DFT results

r2SCAN+rVV10 gives Ti2Te3 (space group No. 11) a shear modulus of elasticity of 31.9 GPa, an elastic modulus of 78.7 GPa, a ν of 0.24, a density of 6.21 g/cc, a B of 49.4 GPa and a universal anisotropy of 0.23. DFT (r2SCAN) gives BaSrIn4 (space group No. 44) an unscreened free-electron (Drude) plasma energy of 2.36 eV, a minimum unscreened plasma energy over polarizations of 1.98 eV, an energy of the lowest plasmon mode of 10.62 eV, an absorptance averaged over the solar spectrum in the opaque limit of 42 %, a daylight transmittance of a 10 nm film of 14 % and a hyperbolic bandwidth of 0.00 eV. DFT (r2SCAN) predicts that CaAl2S4 (space group Fddd) has a K/G of 1.77, a longitudinal sound velocity of 5.89 km s⁻¹, a sound velocity vT (shear mode) of 3.34 km s⁻¹, an average sound velocity of 3.72 km s⁻¹, a Debye temperature of 395 K and a minimum lattice thermal conductivity of 0.89 W/m·K. r2SCAN+U predicts that FeRhF6 (space group No. 148) has a 3d orbital population per Fe atom (occupied states) of 5.5, an occupied Fe 3d band centre relative to the VBM of -6.78 eV, a 4d orbital population per Rh atom (occupied states) of 7.0, an occupied Rh 4d band centre relative to the VBM of -1.77 eV, a 2p orbital population per F atom (occupied states) of 5.6 and an occupied F 2p band centre relative to the VBM of -4.31 eV. DFT (r2SCAN) gives Ca3Mg2Ni13 (space group R-3m) an elastic constant C11 of 203 GPa, an elastic constant C12 of 83.6 GPa, an elastic constant C13 of 75.3 GPa, an elastic constant C33 of 212 GPa, an elastic constant C44 of 59.0 GPa and an elastic constant C14 of -11.6 GPa. r2SCAN + SOC gives K2NiF6 (space group Fm-3m) a VB spin splitting of 0.00 meV, a linear-in-k valence-band spin-splitting parameter of 0.00 eV Å, a magnitude of the conduction-band spin splitting of 0.00 meV and a k-linear conduction-band spin-splitting coefficient of 0.00 eV Å. DFT (r2SCAN) predicts that Cu2OF2 (space group No. 70) has an E_hull of 70 meV/atom, a cohesive energy per atom of 3.82 eV/atom and a density of 4.12 g/cc. DFT (r2SCAN) predicts that SrCa6Ir (space group C2/c) has an elastic constant C44 of 9.7 GPa, an elastic constant C55 of 8.7 GPa, an elastic constant C66 of 8.2 GPa, an elastic constant C15 of -3.0 GPa, an elastic constant C25 of 0.7 GPa and an elastic constant C35 of 3.4 GPa. DFT (r2SCAN) predicts that VMoAu (space group No. 12) has an elastic constant C46 of -4.7 GPa. r2SCAN+rVV10 shifted to the HSE06 gap gives TlTaOCl4 (space group No. 5) a refractive index along a* (λ = 589 nm) of 2.15, a refractive index along the b axis at 589 nm of 2.17 and a real part of the refractive index for E ∥ c at 589 nm of 2.29. DFT (r2SCAN) predicts that Sc3GeTe2 (space group No. 15) has a hyperbolic bandwidth of 0.00 eV and a mean imaginary part of the interband dielectric function from 800 to 2500 nm of 6.7. DFT (r2SCAN) predicts that SrMgSi (space group No. 62) has an elastic constant C44 of 49.4 GPa, an elastic constant C55 of 33.2 GPa and an elastic constant C66 of 42.4 GPa.